DFT results

Hf3Fe8Zn (R3m)
functional: r²SCAN
elastic tensor component C<sub>11</sub>: 254 GPa
elastic tensor component C<sub>12</sub>: 90.7 GPa
elastic tensor component C<sub>13</sub>: 79.1 GPa
elastic tensor component C<sub>33</sub>: 269 GPa
elastic tensor component C<sub>44</sub>: 60.4 GPa
elastic tensor component C<sub>14</sub>: -21.6 GPa

AuRhTa (#44)
functional: r²SCAN
elastic tensor component C<sub>44</sub>: 90.3 GPa
elastic tensor component C<sub>55</sub>: 79.2 GPa
elastic tensor component C<sub>66</sub>: 143 GPa

Ge<sub>6</sub>La<sub>11</sub>Ni<sub>4</sub> (#12)
functional: r²SCAN
elastic tensor component C<sub>44</sub>: 38.7 GPa
elastic tensor component C<sub>55</sub>: 18.9 GPa
elastic tensor component C<sub>66</sub>: 28.5 GPa
elastic tensor component C<sub>15</sub>: -6.7 GPa
elastic tensor component C<sub>25</sub>: 2.6 GPa
elastic tensor component C<sub>35</sub>: -1.7 GPa

NbNi12Zn3 (P4/mmm)
functional: r²SCAN
elastic tensor component C<sub>11</sub>: 275 GPa
elastic tensor component C<sub>12</sub>: 161 GPa
elastic tensor component C<sub>13</sub>: 172 GPa
elastic tensor component C<sub>33</sub>: 258 GPa
elastic tensor component C<sub>44</sub>: 132 GPa
elastic tensor component C<sub>66</sub>: 125 GPa

CoRh2IrAl4 (R-3m)
functional: r²SCAN
elastic tensor component C<sub>11</sub>: 363 GPa
elastic tensor component C<sub>12</sub>: 136 GPa
elastic tensor component C<sub>13</sub>: 117 GPa
elastic tensor component C<sub>33</sub>: 380 GPa
elastic tensor component C<sub>44</sub>: 87.6 GPa
elastic tensor component C<sub>14</sub>: -30.8 GPa

HoGa (Cmcm)
functional: r²SCAN
elastic tensor component C<sub>11</sub>: 119 GPa
elastic tensor component C<sub>12</sub>: 45.7 GPa
elastic tensor component C<sub>13</sub>: 55.4 GPa
elastic tensor component C<sub>22</sub>: 150 GPa
elastic tensor component C<sub>23</sub>: 37.8 GPa
elastic tensor component C<sub>33</sub>: 131 GPa

Ti2Rh2Zn3 (C2/m)
functional: r²SCAN
elastic tensor component C<sub>46</sub>: 19.8 GPa

Bi<sub>2</sub>O<sub>6</sub>Ru (#12)
functional: r²SCAN
elastic tensor component C<sub>44</sub>: 61.5 GPa
elastic tensor component C<sub>55</sub>: 32.2 GPa
elastic tensor component C<sub>66</sub>: 70.4 GPa
elastic tensor component C<sub>15</sub>: -0.3 GPa
elastic tensor component C<sub>25</sub>: -0.8 GPa
elastic tensor component C<sub>35</sub>: -5.9 GPa

GeIrPr (#62)
functional: r²SCAN
elastic tensor component C<sub>11</sub>: 209 GPa
elastic tensor component C<sub>12</sub>: 77.3 GPa
elastic tensor component C<sub>13</sub>: 120 GPa
elastic tensor component C<sub>22</sub>: 183 GPa
elastic tensor component C<sub>23</sub>: 83.1 GPa
elastic tensor component C<sub>33</sub>: 133 GPa

LaRuSn<sub>2</sub> (#63)
functional: r²SCAN
elastic tensor component C<sub>11</sub>: 154 GPa
elastic tensor component C<sub>12</sub>: 61.9 GPa
elastic tensor component C<sub>13</sub>: 103 GPa
elastic tensor component C<sub>22</sub>: 123 GPa
elastic tensor component C<sub>23</sub>: 59.1 GPa
elastic tensor component C<sub>33</sub>: 120 GPa

Rh<sub>3</sub>SrZn<sub>2</sub> (#191)
functional: r²SCAN
elastic tensor component C<sub>11</sub>: 182 GPa
elastic tensor component C<sub>12</sub>: 94.2 GPa
elastic tensor component C<sub>13</sub>: 90.8 GPa
elastic tensor component C<sub>33</sub>: 238 GPa
elastic tensor component C<sub>44</sub>: 59.5 GPa

TbMo6Se8 (R-3)
functional: r²SCAN
elastic tensor component C<sub>15</sub>: 1.9 GPa